First-principles data

| compound | case | method | remark | result |
|---|---|---|---|---|
| reaction cyclo[CH2CHCHCHCHCH]* → C6H6* + H* on Rh(111) precovered with 7.9 CO per nm² | in-plane cell area 1.01 nm² | optB88-vdW//rev-vdW-DF2 | the same calculation in rev-vdW-DF2 missed its lab check on clean surfaces' barriers | activation energy from the adsorbed reactant 0.41 eV; reverse activation barrier from the separately adsorbed products 0.96 eV; change in transition-state energy from the clean surface, with both energies relative to the gas 0.74 eV |
| CCHCH(O)CHCHC* dissociation to CCHCHC(O)CHC* + H* at the (10-15) surface of ruthenium | - | rev-vdW-DF2 | this method missed its lab check | activation energy from the adsorbed reactant 1.06 eV |